LDA run on PbCd3Se2Te2 (space group Cm), Sb_Se (4-fold site), sublattice concentration 1/8 (remark: doubtful: it includes the strain energy of another functional's geometry) finished: substitution energy = 1.64 eV